First-principles data

1. SrGaAs (P3m1): PET-OMAD-S (machine-learned potential) bulk modulus 43 GPa
2. YV2Ge2 (#139): hybrid DFT (HSE06) lowest optical phonon at the zone centre (negative if imaginary) 132.9 cm⁻¹
3. AuCuInGaTeSe3 (#1): DFT (r2SCAN) (remark: doubtful: the gap is so narrow that the bands may be inverted) mean electron mass 0.05 electron masses
4. ScAuAg2 (#139): DFT (PBEsol) lattice constant a 4.074 Å, lattice constant c 8.382 Å, density 10.93 g/cm³, mean distance to the nearest neighbour 2.881 Å
5. Sr2RuZnO6 (#87): PBEsol+SOC net moment 0.20 μB per atom
6. Ni3Ge (#139): DFT-LDA density of states within about 0.2 eV of the Fermi level 0.666 states/eV per atom, mean Fermi velocity 3.634 10⁵ m/s
7. ScVO4 (#63): DFT-LDA mean electronic relative permittivity 4.527, long-wavelength refractive index (mean over directions) 2.128
8. Hg3ZnSeTe3 (#25), biaxially strained by +0.8% in the (001) plane: r²SCAN+D4 energy relative to the unstrained cell 0.548 meV/atom, mean in-plane stress, positive in tension 0.335 GPa
9. Pb4MgS5 (#166), at p = 0.5 GPa: DFT (PBEsol) (remark: doubtful: the gap is so narrow that the bands may be crossed or inverted) calculated band gap 0.13 eV
10. MgPb3Sn2Te6 (C2/m): DFT (r2SCAN) lattice constant a 19.71 Å, lattice constant b 4.517 Å, lattice constant c 9.064 Å, density 6.987 g/cm³, mean distance to the nearest neighbour 3.125 Å, β of the conventional cell 103.7 °
11. Na2MgZnB2N4 (C222): WC hole mass (harmonic mean over directions) 1.221 m_e, highest zone-centre vibration of the computed cell 1706 cm⁻¹
12. YSi2TaS8 (#119): MACE-MPA-0 (machine-learned potential) (remark: without LO-TO splitting) top optical phonon 531 cm⁻¹
13. AlBP2 (#160), at p = 6 GPa: DFT (PBEsol) (remark: doubtful: the gap is so narrow that the bands may be crossed or inverted) calculated smallest direct gap 1.480 eV
14. Zn3SSeTe (#44): rev-vdW-DF2 hole mass (harmonic mean over directions) 0.209 m_e
15. KTaAs2 (#122): HSEsol calculated band gap 0.99 eV
16. Mg4Mn4Si3Ge (#107): DFT-LDA (remark: not the ground state) calculated band gap 0.00 eV